Simulation summary

Calculations on the elementary step NH2(ads) + O(ads) → NH(ads) + OH(ads) on C54-TiSi2(111) with Si termination with harmonic transition-state theory on r2SCAN+rVV10//rev-vdW-DF2 (remark: the same calculation in rev-vdW-DF2 missed its lab check on barriers; the surface itself rearranges) yield a lg(kf/s⁻¹) at 200 °C, site-normalised, unit coverages of 3.5, a lg(kf/s⁻¹) at 300 °C, site-normalised, unit coverages of 5.1, a lg(kf/s⁻¹) at 400 °C, site-normalised, unit coverages of 6.2 and a log10 kb (s⁻¹ per site, unit coverages) at 300 °C of 10.2.

With harmonic transition-state theory on r2SCAN+rVV10//rev-vdW-DF2, we obtain for CH3N(C)CH3* → CH3N(C)CH2* + H* on Cu(111) (remark: the same calculation in rev-vdW-DF2 missed its lab check on barriers) a base-10 logarithm of the forward reaction rate constant in s⁻¹ at 200 °C of -3.8, a base-10 logarithm of the forward reaction rate constant in s⁻¹ at 300 °C of -1.1, a base-10 logarithm of the forward reaction rate constant in s⁻¹ at 400 °C of 0.8 and a log10 kb (s⁻¹ per site, unit coverages) at 300 °C of 8.0.